rMS-RPBEl run on Hf2TiSe3Te3 in P3m1, no. 156, Bi_Te (site 1 of 3), sublattice concentration 1/12 finished: density of states within about 0.4 eV of the Fermi level = 0.294 states/eV per atom
DD-r2SCANH run on Zr2TiGeO8 in C222, no. 21, Hf_Ti, sublattice concentration 1/4 finished: computed widest gap near the Fermi level = 5.345 eV, computed gap between filled and empty levels = 5.345 eV
r2SCAN+rVV10 run on (110)-oriented IrCo2Ga surface in F-43m, no. 216, film 4.1 angstroms in thickness finished: net magnetic moment = 1.09 μB per atom
HISS run on (100)-oriented orthorhombic perovskite sodium iron trifluoride surface, film 8.5 angstroms in thickness (remark: doubtful: this k-mesh is coarse for a metal) finished: electron affinity = 1.87 eV
vdW-DF-cx run on BaHOCl in Pnma, (010) surface, 9.5 Å film finished: ionization potential = 5.58 eV
GGA-PBEsol run on (010)-oriented Li3OsO4 surface in C2/m, no. 12, film 5.8 angstroms in thickness (remark: not the ground state; doubtful: the cell isn't fully relaxed) finished: net magnetic moment = 0.12 μB per atom
r2SCAN+SOC run on Y4AsP2Se in P2/m, Te substituting for Se, 1 in 4 finished: density of states within about 0.4 eV of the Fermi level = 0.228 states/eV per atom
HSE run on Cs2GeBr3Cl2I in Cm finished: computed band gap = 1.89 eV
HSE run on Ba4PdAg3 in Pmm2, In substituting for Pd, 1 in 4 finished: density of states within about 0.4 eV of the Fermi level = 0.604 states/eV per atom
HISS run on monoclinic aluminum orthoniobate in C2/m, no. 12, Ir_Nb, Ir doping level: 16.7% (remark: doubtful: differences from other cells or methods may come from unequal k-meshes, smearings or other settings) finished: largest spin moment on one atom = 0.887 μB
r²SCAN run on KSb2Se4 in P-1, no. 2, Se_Sb⁰ (5-fold site), 28-atom supercell, elemental reference states (remark: doubtful: it includes the strain energy of another functional's geometry) finished: formation energy = 1.72 eV
r²SCAN run on TaNbGe in Pnma finished: formation energy = -0.47 eV per atom
N12 run on (001)-oriented KGeTe3 surface in P-1, no. 2, film 19.6 angstroms in thickness finished: computed smallest direct gap = 0.332 eV
SevenNet-0 (machine-learned potential) run on Ta2CrB6 in P6/mmm, P substituting for B (site 1 of 2), 1 in 24 finished: substitution energy = 1.85 eV
r²SCAN run on (100)-oriented Li2AcBS4 surface in I-42m, no. 121, film 15.8 angstroms in thickness finished: surface energy = 0.76 J/m²
r²SCAN run on (110)-oriented MnRhPtAl surface in F-43m, no. 216, film 6.4 angstroms in thickness finished: density of states within about 0.2 eV of the Fermi level = 0.396 states/eV per atom, spin polarisation near the Fermi level = -5.95 %, largest spin moment on one atom = 4.224 μB
PET-OMat-S (machine-learned potential) run on Ba2AuO2Br in R-3m, no. 166, Au_Br⁰, 24-atom supercell, elemental reference states finished: formation energy = 3.18 eV
r²SCAN run on Ir3Co in Imm2, (100) surface, 5.4 Å film (remark: doubtful: it includes the strain energy of another functional's geometry) finished: surface energy = 3.07 J/m²
GGA-PBEsol run on (11-20)-oriented YRhAl4Ge2 surface in R-3m, no. 166, film 6.1 angstroms in thickness finished: surface energy = 1.39 J/m²
r2SCAN+D4+SOC run on BaMgPF in P4/nmm, (100) surface, 8.6 Å film (remark: doubtful: it includes the strain energy of another functional's geometry) finished: surface energy = 0.91 J/m²
TM run on Zr3Ti3GaBiSb in P-6 (remark: doubtful: it includes the strain energy of another functional's geometry) finished: energy of mixing from Zr3Ti3GaSb2 and Zr3Ti3GaBi2 in the P-62m structure = 1.177 meV/atom
HSE run on (010)-oriented Ba2AlSiP surface in P2_1/m, no. 11, film 4.3 angstroms in thickness finished: electron affinity = 1.45 eV
GGA-PBEsol run on (10-10)-oriented Li2IrSi3 surface in P6_3/mmc, no. 194, film 12.9 angstroms in thickness finished: surface energy = 1.06 J/m²
PET-OMat-S (machine-learned potential) run on Zn3CdSi4As8 in C2, no. 5 finished: shear modulus (Hill average) = 38.92 GPa, Young's modulus (Hill average) = 97.13 GPa, highest zone-centre vibration of the computed cell = 386.5 cm⁻¹, energy of mixing from ZnSiAs2 and CdSiAs2 in the I-42d structure = 8.317 meV/atom, Poisson's ratio (Hill average) = 0.248, longitudinal speed of sound in a polycrystal = 5.009 km/s
r2SCAN+D3(BJ)-ATM run on BaBe2ZnB2O6F2 in P-3, no. 147, N_O, N doping level: 5.56% finished: net spin moment of the cell = 1 μB, largest spin moment on one atom = 0.491 μB
AM05 run on Zr2NbBi in P4/mmm, (110) surface, 12.9 Å film finished: density of states within about 0.2 eV of the Fermi level = 0.792 states/eV per atom
vdW-DF-C09 run on potassium hexafluoroosmate(V) in R-3, no. 148, (11-20) surface plane, film 3.8 angstroms in thickness finished: computed band gap = 1.11 eV
GGA-PBEsol run on ZrNb3Al2C2 in P3m1 finished: lowest optical phonon at the zone centre (negative if imaginary) = 79.56 cm⁻¹
GGA-PBEsol run on TiCoAl in I4mm, no. 107, V_Ti⁰, 27-site supercell finished: density of states within about 0.4 eV of the Fermi level = 0.881 states/eV per atom
GGA-PBEsol run on La2Cu4Ga3Sn in C222, no. 21, Au_Ga (5-fold site), sublattice concentration 1/9 finished: lattice constant a = 6.058 Å, lattice constant b = 6.073 Å, lattice constant c = 10.14 Å, mean distance from the doped site to its 5 nearest neighbours = 2.628 Å, change in volume per atom = 0.600 %
HSE06+D3 run on Sn2WMo2S10 in Cm, sheet, 1 layer finished: mean distance to the nearest neighbour = 2.421 Å, height between the outermost atoms = 3.122 Å, lattice constant a = 5.624 Å, lattice constant b = 17.20 Å
HSE12 run on Pt3Ni5 in Cmmm, neutral Pt vacancy (next to 10 Ni and 2 Pt), 32-atom cell finished: net spin moment of the cell = 25.79 μB, largest spin moment on one atom = 1.418 μB